At the HSE06 + spin-orbit coupling level, holes in hexagonal TiZnO$_3$ shows a Seebeck coefficient at 600 K and a carrier concentration of 1e+18 cm⁻³ of 826 μV/K, a Seebeck coefficient at 600 K and a carrier concentration of 1e+19 cm⁻³ of 628 μV/K, a Seebeck coefficient at 600 K and a carrier concentration of 1e+20 cm⁻³ of 430 μV/K and a Seebeck coefficient at 600 K and a carrier concentration of 1e+21 cm⁻³ of 236 μV/K.
At the r2SCAN + spin-orbit coupling level, holes in Ca2GeO4 in Pnma (remark: The holes are so heavy that they may hop rather than move in bands, which the calculation assumes) shows a Seebeck coefficient at 600 K and a carrier concentration of 1e+18 cm⁻³ of 788 μV/K, a Seebeck coefficient at 600 K and a carrier concentration of 1e+19 cm⁻³ of 589 μV/K, a Seebeck coefficient at 600 K and a carrier concentration of 1e+20 cm⁻³ of 391 μV/K and a Seebeck coefficient at 600 K and a carrier concentration of 1e+21 cm⁻³ of 195 μV/K.
At the r2SCAN + spin-orbit coupling level, holes in SrAg2GeSe2S2 in C2 (remark: The undoped crystal's own electrons and holes change the coefficient by 10 μV/K or more up to 10¹⁸ per cm³ at 900 K, and the second set's often at heavier doping and lower temperature too. Those values hang on the gap, and on giving electrons and holes the same relaxation time. r2SCAN usually makes a gap too narrow. HSE06 gives these bands a gap of 1.09 eV) shows a Seebeck coefficient at 600 K and a carrier concentration of 1e+18 cm⁻³ of 472 μV/K, a Seebeck coefficient at 600 K and a carrier concentration of 1e+19 cm⁻³ of 284 μV/K and a Seebeck coefficient at 600 K and a carrier concentration of 1e+20 cm⁻³ of 116 μV/K.
According to HSE06 + spin-orbit coupling, electrons in In$_2$SrSe$_2$S$_2$ in Cccm, orthorhombic has a Seebeck coefficient at 600 K and a carrier concentration of 1e+18 cm⁻³ of -486 μV/K, a Seebeck coefficient at 600 K and a carrier concentration of 1e+19 cm⁻³ of -300 μV/K, a Seebeck coefficient at 600 K and a carrier concentration of 1e+20 cm⁻³ of -171 μV/K and a Seebeck coefficient at 600 K and a carrier concentration of 1e+21 cm⁻³ of -58 μV/K.
According to HSE06 + spin-orbit coupling, electrons in elpasolite YNaRb$_2$F$_6$ has a Seebeck coefficient at 600 K and a carrier concentration of 1e+18 cm⁻³ of -496 μV/K, a Seebeck coefficient at 600 K and a carrier concentration of 1e+19 cm⁻³ of -300 μV/K and a Seebeck coefficient at 600 K and a carrier concentration of 1e+20 cm⁻³ of -126 μV/K.
According to r2SCAN + spin-orbit coupling, electrons in Al$_{10}$Si$_2$O$_{19}$ in Pm, monoclinic has a Seebeck coefficient at 600 K and a carrier concentration of 1e+18 cm⁻³ of -520 μV/K, a Seebeck coefficient at 600 K and a carrier concentration of 1e+19 cm⁻³ of -323 μV/K and a Seebeck coefficient at 600 K and a carrier concentration of 1e+20 cm⁻³ of -137 μV/K.
According to HSE06 + spin-orbit coupling, holes in ZnBa$_2$TeO$_6$ in Fm$\bar{3}$m, cubic has a Seebeck coefficient at 600 K and a carrier concentration of 1e+18 cm⁻³ of 816 μV/K, a Seebeck coefficient at 600 K and a carrier concentration of 1e+19 cm⁻³ of 618 μV/K, a Seebeck coefficient at 600 K and a carrier concentration of 1e+20 cm⁻³ of 420 μV/K and a Seebeck coefficient at 600 K and a carrier concentration of 1e+21 cm⁻³ of 225 μV/K.
At the HSE06 + spin-orbit coupling level, holes in BiInPd$_2$Zr$_2$ in I$\bar{4}$2d, tetragonal shows a Seebeck coefficient at 600 K and a carrier concentration of 1e+18 cm⁻³ of 244 μV/K, a Seebeck coefficient at 600 K and a carrier concentration of 1e+19 cm⁻³ of 458 μV/K, a Seebeck coefficient at 600 K and a carrier concentration of 1e+20 cm⁻³ of 274 μV/K and a Seebeck coefficient at 600 K and a carrier concentration of 1e+21 cm⁻³ of 112 μV/K.